Computed values

w-AlN, nitrogen-site arsenic, charge +3, spin 1/2, about C1 symmetry, nucleus: Al with 3 N at 1.82 to 1.85 Å and 1 As at 2.51 Å, 2.51 Å from the atom with the most spin | HSE06 (remark: the isotropic part lacks core polarization) | isotropic ²⁷Al hyperfine coupling a: -3.50 MHz | axial ²⁷Al hyperfine coupling b (A∥ = a + 2b): 6.41 MHz
α-Al2O3, aluminum-site germanium, charge -2, spin 1/2, about C3 symmetry, nucleus: Al with 6 O at 1.84 to 2.00 Å, 4.52 Å from the atom with the most spin, mean of 3 alike | PBEsol on HSE06 geometries (remark: this charge is never the stable one; the isotropic part lacks core polarization) | isotropic ²⁷Al hyperfine coupling a: 10.6 MHz | axial ²⁷Al hyperfine coupling b (A∥ = a + 2b): 0.64 MHz